First-principles data

Formula & Symmetry & Case & Functional & Electron work function [eV] \\
\hline
ZrTiCS & No. 160 & (11-20) face, 6.7 Å film & RPBE & 3.27 \\
TiMoN (titanium molybdenum nitride) & No. 109 & (110) face, 5.9 Å film & optB88-vdW & 3.77 \\
In2SbBi & No. 11 & (010) face, 7.2 Å film & DFT-PBEsol & 4.08 \\
Ag-Al compound AgAl3 & - & (11-20)-oriented slab, about 10 Å thick, with Mg for the outermost Ag & RPBE & 3.41 \\
MnAlGe & - & (100) film, about 8 Å thick, with Cr for the outermost Mn & DFT-PBEsol & 4.55 \\
ordered Ta0.5Nb0.5As0.5P0.5 & No. 44 & (010) face, 8.5 Å film & DFT-PBE & 4.61 \\
WRe2S6 (tungsten rhenium sulfide) & - & 2D sheet & DFT-PBE & 4.03 \\
Ta3Mo3N4 (tantalum molybdenum nitride) & No. 99 & (110) face, 4.3 Å film & DFT-PBEsol & 3.64 \\